Simulation summary

1. CdHg3Zn4S8 in P3m1: Stillinger-Weber (force field) compression modulus 84 GPa
2. Cu2Se4SnSr in I-42m: B3PW91 (remark: doubtful: it relaxed to a cell whose proportions differ from the given one's by over 8%) calculated energy gap 1.72 eV
3. In4NSb3 in Pmm2: GGA-PBEsol 589 nm reflectivity 41.89 %, refractive index n (λ = 589 nm) 3.973, imaginary refractive index (589 nm) 1.618, refractive index n (λ = 193 nm) 0.879, imaginary refractive index (193 nm) 2.125
4. Co2Cu2HfZn2Zr in P-4m2: SevenNet-l3i5 (machine-learned potential) heat of formation -0.26 eV atom⁻¹